compound & symmetry & method & result & experiment \\
\hline
SrAl$_2$C$_2$ & No. 164 & DFT (r2SCAN) & 3p orbital population per Al atom (occupied states) 1.7; 2p orbital population per C atom (occupied states) 3.9; mean energy of the filled carbon 2p states measured from the valence band edge -2.25 eV & - \\
EuNpO4 & R-3m & hybrid DFT (HSE06) & computed E$_g$^dir 2.24 eV & - \\
C$_{14}$H$_{17}$ClN$_2$ & No. 2 & r2SCAN+rVV10 & C11 22.9 GPa; C12 12.4 GPa; C13 7.9 GPa; C22 19.7 GPa; C23 6.7 GPa; C33 30.6 GPa & - \\
BNH$_3$F$_3$ & No. 61 & r2SCAN+rVV10 shifted to the HSE06 gap & n$_∞$ 1.39; electronic part of the relative permittivity (ε$_{el}$) 1.93; index of refraction at 589 nm 1.39; long-wavelength birefringence 0.004; birefringence Δn at 589 nm 0.004; Abbe's number 130 & - \\
Sr$_2$MnCrN$_4$ & No. 59 & DFT (r2SCAN) & magnetic moment 0.00 μ_B/atom & - \\
ilmenite sodium bismuthate(V) & - & hybrid DFT (HSE06) & computed E$_g$ 2.65 eV & band gap 2.53 eV \\
La2AgSi & P21/m & DFT (r2SCAN) & C46 4.8 GPa & - \\
Pd4PtIn5 & P4/mmm & DFT (r2SCAN) & reflectance at a wavelength of 450 nm 42 %; reflectance at a wavelength of 550 nm 45 %; reflectance at a wavelength of 633 nm 46 %; reflectance at a wavelength of 650 nm 51 % & - \\